Computed values

When the recoil ejection of SiHCl2 from the surface of (2×1)-reconstructed Si<sub>0.5</sub>Ge<sub>0.5</sub>(100) surface with one H bonded to each dimer atom and 4.9 HCl per nm² added afterward (single 2.918 eV recoil event, entire SiHCl<sub>2</sub> fragment knocked perpendicularly away from the surface, initially held by 1 Si–Ge bond with its Si atom 2.42 Å lower than the highest atom, lateral cell area 1.22 nm², 0 K) is calculated with r2SCAN molecular dynamics (remark: may be off, as the trajectory didn't conserve energy well), the rise of the SiHCl2 (at 22.79 fs) is 0.520 Å, the rise of the SiHCl2 (at 49.19 fs) is 1.04 Å, the rise of the SiHCl2 (at 82.19 fs) is 1.52 Å, the rise of the SiHCl2 (at 132.79 fs) is 2.00 Å, the rise of the SiHCl2 (at 220.79 fs) is 2.50 Å and the rise of the SiHCl2 (at 352.79 fs) is 3.00 Å.